Calculated properties

1. a free-standing (101) film of 5 cation layers cut from tetragonal (P42/nmc) Hf0.5Zr0.5O2, indexed on a 3.6 × 3.6 × 5.2 Å cell, Hf and Zr in alternate planes, with 3 NH3 taken up on each face per 45 Å² cell: PBEsol on r2SCAN+rVV10 geometries (remark: not checked against measurements; the bare film is only metastable; it may have no barrier to the lower form; only metastable) binding energy per adsorbed NH₃ relative to the pristine film (negative for favorable binding) -0.927 eV
2. free-standing ZrO₂ slab (parent phase: tetragonal P42/nmc, orientation: (112), cation layers: 8), indexed with a = 3.6 Å, b = 3.6 Å, c = 5.2 Å, 3 × (O → NH) per 37 Å² on each surface: one-shot HSE06 on r2SCAN+rVV10 orbitals and geometries (remark: not checked against measurements; the bare film is only metastable) energy per O-to-NH exchange on the clean film by reaction with NH₃ and loss of H₂O (products minus reactants) 0.856 eV